We ran r²SCAN on calcium peroxide (space group Pa-3) and found that its bulk modulus is 101 GPa.